Q: What does r2SCAN+rVV10 give for the band of the rock of SiH3 bonded to Ge (2 modes per cell) at the reacting site after the step SiH4(g) → SiH3* + H* (at neighbouring atoms of two dimers in one row (bare Si and bare Ge)) on adsorbate-free Si(001)-(2x1) (cell area 2.4 nm²) (remark: not checked against measurements; this method's intensities are noisy on Si and Ge, and weak ones by twofold or more; the product may have lower forms)?
A: The I<sub>IR</sub> per cell (E ⊥ surface) is 0.6 km/mol.

Task: estimate the PBEsol result for the band of the scissor of NH2 bonded to two Hf (4 modes per cell) on aminated monoclinic HfO2(001), with 3.8 bridging NH2 and 3.8 bridging OH per nm² (1.1 nm² cell) (remark: not checked against measurements; rough, from few k-points).
Answer: I<sub>IR</sub> per cell (in-plane, x + y) 7.6 km/mol

Task: estimate the PBEsol result for the band of the O-H stretch of hydrogen-bonded OH bonded to Si (the 3rd highest in wavenumber of 3 such; one mode per cell) at the reacting site after the step O-H* + SiMe3(NMe2) → O-SiMe2(NMe2)* + CH4 on amorphous SiO2 with 4.1 OH per nm² (1.5 nm² cell) (remark: not checked against measurements; one small patch, and a learned potential made the glass; the product may have lower forms; rough, from few k-points).
Answer: I<sub>IR</sub> per cell (in-plane, x + y) 3300 km/mol

Task: estimate the rev-vdW-DF2 result for the band of the symmetric N-H stretch of hydrogen-bonded NH2 bonded to Si (one mode per cell) at the reacting site after the step N-H* + MoF6 → N-MoF5* + HF on β-Si<sub>3</sub>N<sub>4</sub>(0001) with 6.0 NH<sub>2</sub>/nm² and 6.0 NH/nm² (cell area 1.5 nm²) (remark: not checked against measurements; the product may have lower forms).
Answer: I<sub>IR</sub> per cell (E ⊥ surface) 2.8 km/mol